Computed values

| formula | space group | system | functional | result |
|---|---|---|---|---|
| WVS4 | - | sheet | DFT-PBE | density of states within about 0.2 eV of the Fermi level 0.505 states/eV per atom |
| Y₅Pb₃ | P6₃/mcm | ε_biax = +3% in the (101̄0) plane | PET-OMAD-S (machine-learned potential) | energy relative to the unstrained cell 16.71 meV/atom; mean in-plane stress, positive in tension 2.997 GPa |
| Li₂GeMoO₆ | R3̄ | sheared by +3% between the [112̄0] and [11̄00] axes | HSE06@PBE | calculated band gap 4.0 eV |
| SnSi4C5 | P3m1 | - | DFT-PBEsol | static dielectric constant 11 |
| GaIn₂Sb₂As | P3m1 | - | optB86b-vdW | volume 31 Å³/atom |
| WMo3N4 | P-3m1 | +1% biaxial strain in the (0001) plane | PET-OMAD-S (machine-learned potential) | energy relative to the unstrained cell 3.582 meV/atom; mean in-plane stress, positive in tension 5.749 GPa |
| Ge3C5 | P-43m | - | GFN1-xTB (tight binding) | Vickers hardness (empirical estimate) 21.51 GPa; longitudinal speed of sound in a polycrystal 8.526 km/s; transverse speed of sound in a polycrystal 5.057 km/s; elastic Debye temperature 764.9 K |
| Ga₆P₃AsSb₂ | Pm | - | SevenNet-0 (machine-learned potential) | elastic Debye temperature 249.6 K |
| Cs₂CuSbF₆ | P4/mmm | - | r²SCAN+D3(BJ) | calculated band gap 0.2 eV |
| ScAl₃O₆ | R3 | +3.6% axial strain along [0001] at fixed cross-section | DFT-r2SCAN | calculated band gap 5.7 eV |
| ordered Ga₀.₇₅Al₀.₂₅Sb₀.₅As₀.₅ | Cm | - | DFT-PBEsol | calculated band gap 0.0 eV |
| ordered Ta₀.₅Nb₀.₅N | P6̄ | - | DFT-PBEsol | volume 11 Å³/atom |